Calculated properties

| Crystal | Symmetry | System | measured | Method | Remark | Result |
|---|---|---|---|---|---|---|
| NaAg3Li4S4 | #215 | - | - | DFT-LDA | - | hole mass (harmonic mean over directions) 0.430 m_e; shear modulus (Hill average) 21.62 GPa; Young's modulus (Hill average) 57.85 GPa; elastic constant C11 89.43 GPa; elastic constant C12 44.61 GPa |
| EuGa2S2Se2 | #6 | +1.5% biaxial strain in the (001) plane | - | PET-OMat-S (machine-learned potential) | - | energy relative to the unstrained cell 2.029 meV/atom; mean in-plane stress, positive in tension 0.825 GPa |
| Ce3ZrO8 | #15 | - | - | PBE+U | - | volume 13.4 Å³/atom |
| PdIn | Pm-3m | -1.5% uniaxial strain along [001], other dimensions held | - | PET-MAD-S 1.6 (machine-learned potential) | - | lowest optical phonon at the zone centre (negative if imaginary) 137.6 cm⁻¹ |
| 6H-zinc monosulfide | - | started as P63mc (form 2) | density 4.099 g/cm³ (6H), a = 3.824 Å (6H) | GGA-PBE | - | density 4.019 g/cm³; mean distance to the nearest neighbour 2.355 Å; lattice constant a 3.845 Å; lattice constant c 18.86 Å; shortest distance from Zn to another atom 2.355 Å |
| W4S3Se4Te | #8 | - | - | r²SCAN+D3(BJ) | - | computed smallest direct gap 1.298 eV |
| orthorhombic yttrium orthochromite | - | +2.4% shear strain between [100] and [001] | unstrained YCrO3 (orthorhombic perovskite, Pnma): ordered moment 3 μB (for Cr, neutron diffraction) | GGA-PBE | not the ground state | largest spin moment on one atom 2.929 μB |
| NbNiSi | F-43m | - | - | PET-OMat-S (machine-learned potential) | - | lowest optical phonon at the zone centre (negative if imaginary) 246.2 cm⁻¹ |
| In2Al3Bi5 | #160 | - | - | PET-OMat-S (machine-learned potential) | - | formation energy 0.09 eV/atom |
| Sr6Ru2ZnO12 | C2/m | +1.2% biaxial strain in the (001) plane | - | GGA-PBEsol | - | lattice constant a 16.63 Å; lattice constant b 5.540 Å; lattice constant c 6.842 Å; density 5.677 g/cm³; mean distance to the nearest neighbour 2.091 Å; shortest distance from Sr to its first shell of neighbours 2.380 Å |
| Sn6PbSi3 | #8 | - | - | LAK | doubtful | density of states within about 0.2 eV of the Fermi level 0.010 states/eV per atom |
| InAlPAs | Pmm2 | on the lattice of InGaPAs | - | GGA-PBEsol | - | computed band gap 1.03 eV |
| α-tin(II) oxide | - | +1% biaxial strain in the (001) plane | - | rVV10 | - | lowest optical phonon at the zone centre (negative if imaginary) 105.5 cm⁻¹ |
| α-quartz SiO2 | P3221 | at 6 GPa | SiO2 (quartz, P3121) at ambient pressure: static permittivity 4.68 (single crystal) | GGA-PBE | - | static dielectric constant 4.9 |
| KCuO | #216 | - | KCuO (KAgO type, I-4m2): density 3.32 g/cm³ (X-ray density) | GGA-PBE | - | density 3.922 g/cm³; mean distance to the nearest neighbour 2.536 Å; lattice constant a 5.857 Å; mean distance from the Cu site to its 4 nearest neighbours 2.536 Å |
| Pb3ZrHf2O9 | #6 | - | - | TPSS | - | hole mass (harmonic mean over directions) 0.617 m_e |
| MgCo3O4 | #10 | - | - | PET-OMat-S (machine-learned potential) | doubtful | bulk modulus 153 GPa |
| Pb2Sn4SSe5 | #8 | -1% uniaxial strain along [001] | - | r2SCAN meta-GGA | - | volume 27.9 Å³/atom |
| SrPbBi4O8 | Amm2 | - | - | MACE-MPA-0 (machine-learned potential) | without LO-TO splitting | highest zone-center phonon frequency 483 cm-1 |
| MnAg | #221 | - | - | GGA-PBE | not the ground state | volume 17.0 Å³/atom |
| TaSe2 | - | sheet, -2% biaxial strain in its plane | - | GGA-PBEsol | - | lowest optical phonon at the zone centre (negative if imaginary) 137.3 cm⁻¹ |
| Y3InGa3AlN8 | #6 | +3% uniaxial strain along [001], other dimensions held | - | GGA-PBE | - | mean electron effective mass 0.22 m_e |
| Y3ScMg4 | #229 | - | - | PET-OMat-S (machine-learned potential) | - | formation energy -0.08 eV/atom |
| ScAlSe2Te | #160 | - | - | DFT-LDA | doubtful: it includes the strain energy of another functional's geometry | formation energy -1.13 eV/atom |
| Cr2S2O9 | Fdd2 | - | - | PBE+U | - | net magnetic moment 0.15 μB/atom |
| Pb2ZrSnSe6 | #8 | +1.5% shear strain between [100] and [010] | - | r2SCAN meta-GGA | - | computed smallest direct gap 1.202 eV |
| Li6NAs | P-6m2 | - | - | GGA-PBEsol | - | volume 12.2 Å³/atom |
| Cd2Al3GaS8 | C2 | +1.5% biaxial strain in the (010) plane | - | revPBE | - | computed band gap 2.65 eV |
| Sc2Ti2O7 | #227 | - | - | MACE-MPA-0 (machine-learned potential) | - | formation energy -3.34 eV/atom |
| Na4AsBr | I4/mmm | - | - | vdW-DF-C09 | - | volume 28.1 Å³/atom |
| MnFe2V2O8 | Cmce | - | - | PBE+U | - | volume 12.2 Å³/atom |
| Ge4SSe3 | #6 | at 3 GPa | - | DFT-LDA | - | mean electron effective mass 0.17 m_e |